Simulation summary

- 3C-SiC (#216), native Si interstitial, 3C polytype, charge +3, spin 1/2, about C3v symmetry, nucleus: Si with 4 C at 1.81 to 2.01 Å and 1 Si at 2.40 Å, 2.4 Å from the atom with the most spin, mean of 3 alike: DD-PBE0 on HSE06 geometries (remark: the cell is far too small for this state; the isotropic part lacks core polarization) ²⁹Si isotropic hf coupling (A_xx + A_yy + A_zz)/3 -5.44 MHz, ²⁹Si anisotropic hyperfine parameter b (with A∥ = a + 2b) -2.75 MHz